First-principles data

Q: What does RPBE give for ordered Cd0.25Zn0.75Te (space group Cm) (under biaxial strain of -2.25% in the (001) plane)?
A: The average volume per atom is 31.4 Å³/atom.

Task: estimate the GGA-PBEsol result for a 2D form of hafnium diselenide (HfSe2) (both in-plane lattice constants changed by +0.8%).
Answer: strain energy E_s 1.265 meV atom⁻¹ and avg. in-plane σ_2D (tension > 0) 0.676 N/m

Task: estimate the PET-MAD-S 1.6 (machine-learned potential) result for LiSbS2 (space group R-3m).
Answer: average volume per atom 20.4 Å³/atom

Task: estimate the rVV10 result for CrMo3O12 (space group Pm) (-1% uniaxial strain along [010]).
Answer: directionally averaged hole effective mass (harmonic mean) 1.813 m0, strain energy E_s 0.706 meV atom⁻¹ and stress along the uniaxial loading direction (positive for tension) -1.763 GPa

Task: estimate the LAK result for HfTiN2 (space group P4/mmm) (+3.6% shear strain between [100] and [001]).
Answer: average DOS within approximately ±0.2 eV of the Fermi level 0.407 states/eV per atom, mean carrier speed at the Fermi energy 7.367 10⁵ m/s, strain energy E_s 6.308 meV atom⁻¹ and shear stress τ 5.271 GPa

Task: estimate the r²SCAN result for Mn3Tl2O7 (space group P-1).
Answer: computed E_CBM − E_VBM over the mesh k-points only (may exceed the true E_g, taken as 0 if below 0.1 eV) 1.26 eV

Q: What does GGA-PBE give for ordered Mg0.25Zn0.75O (space group Pmm2) (under biaxial strain of +1.5% in the (001) plane)?
A: The maximum first-shell O–neighbour separation r_max is 2.016 angstrom and the out-of-plane strain normal to (001) is -2.289 %.

Task: estimate the GGA-PBE result for ordered AgI0.5Br0.5 (space group P4/mmm).
Answer: crystal density 6.755 g/cc, average nearest-neighbour interatomic distance 3.211 angstrom, a 3.743 angstrom, c 7.412 angstrom and average distance from the Ag site to its 14 nearest neighbors 3.446 angstrom

When SiC (β (cubic, 3C), F-43m) at ambient pressure is measured, the band gap is 2.3 eV.
Q: What does GGA-PBE give for 3C-silicon carbide (space group F-43m) (pressure: 10 GPa)?
A: The computed E_g is 1.34 eV.

Q: What does PET-OMAD-S+D3(BJ) (machine-learned potential) give for Sn2Pt2S7Se (space group P3m1) (remark: doubtful: it relaxed to a cell whose proportions differ from the given one's by over 8%)?
A: The Hill shear modulus is 32.72 GPa, the E_Hill is 84.09 GPa, the stiffness matrix element C11 is 170.0 GPa, the stiffness matrix element C12 is 62.28 GPa, the stiffness matrix element C13 is 46.33 GPa and the stiffness matrix element C33 is 52.85 GPa.

Task: estimate the r²SCAN result for ordered Si0.1Ge0.9 (space group Imm2).
Answer: directionally averaged hole effective mass (harmonic mean) 0.074 m0

Q: What does PET-OMAD-S (machine-learned potential) give for Bi3Sb (space group R3m) (under biaxial strain of +0.5% in the (0001) plane)?
A: The average volume per atom is 33.4 Å³/atom.